transition-state theory on rev-vdW-DF2//r2SCAN+rVV10 gives the reaction O-H* + HfCp(OMe)3 → O-Hf(C5H5)(OMe)2* + MeOH (HfCp(OMe)3 = (cyclopentadienyl)trimethoxohafnium) at a full inhibitor layer of (dimethylamino)trimethylsilane (bound by SiMe3(NMe2) + H* → SiC3H9* + C2H7N; 2.8 per nm²), less one molecule per cell, on a-SiO2 with a surface OH coverage of 4.1 per nm² (in-plane cell area 1.45 nm², pressure of the gas 10 Pa) (remark: not checked against measurements; one patch of a glass that a learned potential made; the slab has a lower form; with estimated vibrations) a log10 of the net rate per site in s⁻¹ at 150 °C, ignoring competing reactions of -0.2, a log10 of the net rate per site in s⁻¹ at 250 °C, ignoring competing reactions of -1.2 and a log10 of the net rate per site in s⁻¹ at 350 °C, ignoring competing reactions of -1.8.

transition-state theory on rev-vdW-DF2//r2SCAN+rVV10 predicts that the reaction [C2H3O2]* + MoO2Br2 → Br* + [C2H3O2]MoO2Br at a full inhibitor layer of acetic acid (bound by AcOH + NH2* → C2H3O2* + NH3; 4.3 per nm²) on amorphous Si3N4 with surface densities of 4.3 NH2 and 4.3 NH per nm² (in-plane cell area 1.16 nm², pressure of the gas 10 Pa) (remark: not checked against measurements; from a constrained structure, not a true saddle; its edge-sharing tetrahedra may be unusually reactive; one patch of a glass that a learned potential made; the separated products may be too high; the slab has a lower form; with estimated vibrations) has a log10 of the net rate per site in s⁻¹ at 250 °C, ignoring competing reactions of -15.6, a log10 of the net rate per site in s⁻¹ at 400 °C, ignoring competing reactions of -12.3 and a log10 of the net rate per site in s⁻¹ at 550 °C, ignoring competing reactions of -10.1.

transition-state theory on optB88-vdW//r2SCAN+rVV10 gives the reaction Ti(NMe2)4 → C8H23N4Ti* + H* (by C-H scission; Ti(NMe2)4 = tetrakis(dimethylamido)titanium) on bare Cu(111) (0.88 nm² cell, gas at 10 Pa) (remark: r2SCAN+rVV10 missed its lab check on sticking probabilities; assumes that the H is carried off; crowded by its periodic images; with estimated vibrations) a log10 of the net rate per site in s⁻¹ at 150 °C, ignoring competing reactions of -0.2, a log10 of the net rate per site in s⁻¹ at 250 °C, ignoring competing reactions of -1.0, a log10 of the net rate per site in s⁻¹ at 350 °C, ignoring competing reactions of -1.4 and a log10 of the net rate per site in s⁻¹ at 450 °C, ignoring competing reactions of -1.8.

transition-state theory on r2SCAN+rVV10 gives the reaction MoO2Cl2 → MoO2Cl* + Cl* at a full inhibitor layer of aniline (bound by aniline → aniline*; 0.9 per nm²) on F-terminated amorphous Al2O3 (7.2 F nm⁻²) (in-plane cell area 1.11 nm², pressure of the gas 10 Pa) (remark: not checked against measurements; from a constrained structure, not a true saddle; in the adsorbed product the ligand only bridges to the surface; one patch of a glass that a learned potential made; the constraint may raise the top; the product can fall back, so it assumes a further step that takes 1 s; the slab has a lower form; with estimated vibrations) a log10 of the net rate per site in s⁻¹ at 250 °C, ignoring competing reactions of -7.1, a log10 of the net rate per site in s⁻¹ at 400 °C, ignoring competing reactions of -8.5 and a log10 of the net rate per site in s⁻¹ at 550 °C, ignoring competing reactions of -9.3.